Calculated properties

Ni5Sn7 in I4mm, Bi substituting for Sn (site 3 of 3), 1 in 21 by MACE-MPA-0 (machine-learned potential) -> substitution energy 0.67 eV